Simulation summary

| formula | space group | system | theory | remark | result |
|---|---|---|---|---|---|
| K2TlScBr6 | Fm-3m | - | GGA-PBEsol | - | conduction-band effective mass 1.03 m0 |
| Ti$_{3}$B$_{2}$Si | P6$_{3}$/mmc, #194 | biaxially strained by +1.6% in the (0001) plane | r2SCAN meta-GGA | - | mean density of states in a window of roughly ±0.4 eV centred on E$_{F}$ 0.556 states/eV per atom |
| Sn$_{2}$CGe | P-4m2, #115 | - | PBE+D3 | doubtful: it includes the strain energy of another functional's geometry | enthalpy of formation 0.6 eV per atom |
| ZrNbF$_{6}$ | Fm-3m, #225 | - | GGA-PBE | - | density 3.390 g/cm^3; average nearest-neighbor distance 2.085 Å; unit-cell parameter a 8.359 Å; average Nb-site bond length (6 nearest neighbors) 2.096 Å |